Q: What does PBEsol give for Mg substituting for Zn in CaPtZnAl2 (I4mm) (1 in 9)?
A: The substitution energy is 0.73 eV.